Simulation summary

Crystal & Symmetry & System & Theory & Remark & Substitution energy [eV] \\
\hline
orthorhombic ordered Ga$_{0.5}$Al$_{0.5}$N & Pmn2$_{1}$, no. 31 & Si$_\text{Ga}$, substituted fraction x = 1/8 & GGA-PBEsol & doubtful & 0.59 \\
In3GaSe3S & P3m1 & Sn substituting for Ga, under -1.6% of biaxial strain in the (0001) plane (on the ordered crystal's own axes), 1 in 4 & PBE+D3(BJ) & doubtful & 1.27 \\
rhombohedral ordered Ge$_{0.875}$Si$_{0.125}$ & R3, no. 146 & In$_\text{Si}$, substituted fraction x = 1/4 & SCAN & doubtful: it includes the strain energy of another functional's geometry & -0.17 \\
trigonal Te & P3121 & Sb substituting for Te, 1 in 27 & PET-MAD-S 1.6+D3(BJ) (machine-learned potential) & - & 0.07 \\
monoclinic ordered W$_{0.875}$Mo$_{0.125}$ & C2/m, no. 12 & Ta$_\text{W}$ (site 3 of 4), substituted fraction x = 1/21 & GGA-PBEsol & - & -0.50 \\
In3GaP4 & Amm2 & Cd substituting for In (site 2 of 2), 1 in 12 & GGA-PBEsol & - & 0.98 \\
marcasite-type OsAs$_{2}$ & - & Sb$_\text{As}$, substituted fraction x = 1/16 & PET-OMat-S+D3(BJ) (machine-learned potential) & - & 0.50 \\
phenacite-type Ge$_{3}$N$_{4}$ & - & C$_\text{N}$ (site 2 of 2), substituted fraction x = 1/16 & GGA-PBE & - & 2.40 \\
tetragonal Au$_{2}$Ag$_{3}$Cu$_{3}$ & P4mm, no. 99 & Cd$_\text{Au}$ (next to 4 Ag and 8 Cu), substituted fraction x = 1/8 & PET-OMat-S (machine-learned potential) & - & 0.27 \\
orthorhombic Ba$_{3}$AlAs$_{3}$ & Cmce, no. 64 & K$_\text{Ba}$ (7-fold site), substituted fraction x = 1/12 & GGA-PBEsol & - & 1.91 \\
cubic SrHg & Pm$\bar{3}$m, no. 221 & In$_\text{Hg}$, substituted fraction x = 1/16 & r²SCAN & - & 0.06 \\
tetragonal ordered Si$_{0.5}$Ge$_{0.5}$ & I$\bar{4}$m2, no. 119 & P$_\text{Si}$ (next to 2 Ge and 2 Si), substituted fraction x = 1/15 & GGA-PBE & doubtful: it includes the strain energy of another functional's geometry & 0.43 \\
Pt3NiAl6 & P3m1 & Cu substituting for Pt (site 2 of 3), 1 in 9 & GGA-PBE & doubtful: it includes the strain energy of another functional's geometry & 1.85 \\
Mo4SSe7 & P3m1 & As substituting for Se (site 7 of 7), 1 in 21 & DFT-LDA & doubtful: it includes the strain energy of another functional's geometry & 1.49 \\
α2-Ti$_{3}$Al & - & Ta$_\text{Ti}$, -2.25% biaxial strain in the (0001) plane, 1/18 doping & r²SCAN & doubtful: it includes the strain energy of another functional's geometry & 0.17 \\
hexagonal CaPd$_{5}$ & P6/mmm, no. 191 & Na$_\text{Ca}$, +1.6% biaxial strain in the (0001) plane, 1/6 doping & MACE-MPA-0 (machine-learned potential) & - & 2.23 \\